HSE06 hybrid DFT predicts that the (010) face of IrF₄ (space group Fdd2) (terminated by a half layer of F, with a half layer of F and Ir beneath, from the bulk band edges) has an ionization energy of 9.28 eV. r2SCAN meta-GGA predicts that the (0001) surface of β-Ge3N4 (space group P63/m) (ending in Ge3N4 over Ge3N4, from the bulk band edges) has an ionization energy of 6.27 eV. HSE06 hybrid DFT gives the (001) face of MgAlCrO₄ spinel (space group Imma) (terminated by a half layer of Al₂O₄, with Mg beneath, from the bulk band edges) an ionization energy of 8.38 eV. HSE06 hybrid DFT gives the (010) face of Pd(SO₄)₂ (space group C2/m) (terminated by 2 O, with PdS₂O₄ beneath, from the bulk band edges) an ionization energy of 9.47 eV.